First-principles data

- a-In–Ga–Zn–O with cation ratio In:Ga:Zn = 4:1:1, O atom (neighbours Ga at 1.96 Å (which has 4 O), Zn at 2.01 Å (4 O), In at 2.05 Å (4 O); 1.81 Å from the defect) at an O vacancy (charge +2; the missing O was bonded to 3 In and 1 Ga; nearest metals Ga at 1.6 Å, In at 2.1 Å, In at 2.5 Å, In at 2.8 Å and In at 3.3 Å): LAK with a full core hole on r2SCAN geometries (remark: such values missed their lab check; a learned potential made the glass) chemical shift of the O K absorption edge onset vs. the same atom with the defect absent -0.49 eV, shift of the intensity-weighted mean energy of the O K-edge absorption vs. the same atom with the defect absent -0.38 eV